Computed values

With ωB97X-D3(BJ), we obtain for the vapor-phase ligand metathesis of InH2(CH3) with BH3 giving InH3 and BH2CH3 a d(In–H) of the new bond in the first product of 1.72 Å, a Mayer bond order between the newly bonded In and H atoms in the first product of 0.96, a charge on In in the first product from Hirshfeld population analysis of 0.45 e, a length of the newly formed B–C bond in the second product of 1.56 Å, a MBO(B–C) for the new bond in the second product of 1.16 and a Hirshfeld partial charge q(B) in the second product of 0.18 e. Calculations on the reaction of InH2F with H2 to form InH3 and HF in the gas phase with ωB97X-D3(BJ) yield a d(In–H) of the new bond in the first product of 1.72 Å, a Mayer bond order between the newly bonded In and H atoms in the first product of 0.96, a charge on In in the first product from Hirshfeld population analysis of 0.45 e, a length of the newly formed H–F bond in the second product of 0.93 Å and a MBO(H–F) for the new bond in the second product of 0.97.